Within HSE06 hybrid DFT, Zn_Si–Crᵢ in Si (charge 0, spin 2, about Cs symmetry, nucleus: Cr with 1 Zn at 2.45 Å and 9 Si at 2.54 to 2.84 Å, part of the defect and with the most spin) (remark: transition-metal guests' couplings missed their lab check; the orbital term is left out, and may be large) is found to have an isotropic component of the chromium-53 hyperfine tensor of 16.1 MHz and an axial part (A∥ − A_iso)/2 of the ⁵³Cr hyperfine tensor of -2.84 MHz.

Within r2SCAN on HSE06 geometries, the point defect Cr_Ti in anatase TiO₂ in I4₁/amd (charge -1, spin 3/2, about D2d symmetry, nucleus: Cr with 6 O at 1.97 to 1.98 Å, part of the defect and with the most spin) (remark: transition-metal guests' couplings missed their lab check; the orbital term is left out, and may be large; in a test radical the isotropic part was over 25% off the all-electron value) is found to have an isotropic component of the chromium-53 hyperfine tensor of 28.9 MHz and an axial part (A∥ − A_iso)/2 of the ⁵³Cr hyperfine tensor of -0.23 MHz.

The point defect Cr_Al in α-Al₂O₃ (charge +2, spin 1/2, about C1 symmetry, nucleus: Cr with 6 O at 1.68 to 1.98 Å, part of the defect and with the most spin) was studied in PBEsol on HSE06 geometries (remark: transition-metal guests' couplings missed their lab check; the orbital term is left out, and may be large), where its isotropic component of the chromium-53 hyperfine tensor equals 27.8 MHz and its axial part (A∥ − A_iso)/2 of the ⁵³Cr hyperfine tensor equals 24.5 MHz.

Cr on C's site in C in Fd-3m (charge 0, spin 1, about Td symmetry, nucleus: Cr with 12 C at 1.78 to 2.57 Å, part of the defect and with the most spin) was studied in DD-PBE0 on HSE06 geometries (remark: transition-metal guests' couplings missed their lab check; the orbital term is left out, and may be large), where its isotropic component of the chromium-53 hyperfine tensor equals 7.76 MHz and its axial part (A∥ − A_iso)/2 of the ⁵³Cr hyperfine tensor equals 0.00 MHz.